Computed values

We ran B1WC on Mg3MoP4 in Pmn21 (+1% uniaxial strain along [100], other dimensions held) and found that its calculated smallest direct gap is 1.656 eV.
When InAlPSb in P21/m is calculated with HSE06 hybrid DFT, the calculated E_gap is 0.00 eV.
When Hf3NbPd8 in C2/m (lattice fixed to that of NbV3Pd8) is calculated with HSE06 hybrid DFT, the calculated E_gap is 0.00 eV.
When ScAgS2 in P-421m is calculated with DFT (PBEsol) (remark: doubtful), the average high-frequency dielectric constant is 11.00, the orientation-averaged phonon thermal conductivity at 300 K is 2.257 W m⁻¹ K⁻¹, the phonon thermal conductivity perpendicular to the c-axis at 300 K is 2.281 W m⁻¹ K⁻¹, the c-axis phonon thermal conductivity κph at T = 300 K is 2.207 W m⁻¹ K⁻¹, the κl,avg (300 K, no isotope scattering) is 2.263 W m⁻¹ K⁻¹ and the orientationally averaged refractive index in the long-wavelength limit is 3.317.
We ran r2SCAN meta-GGA on W3P2N in R32 and found that its V/N is 13.1 Å³ per atom.
We ran r²SCAN+rVV10 on La3YBi4 in Cmmm and found that its calculated E_gap is 0.00 eV.
When Mo2RhCo in Pmmm is calculated with PET-OMat-S (machine-learned potential) (remark: without LO-TO splitting), the highest phonon wavenumber at q = 0 (without LO–TO splitting) is 231 cm⁻¹.
We ran DFT-LDA on V3Mo3Ge2 in R32 and found that its calculated E_gap is 0.00 eV.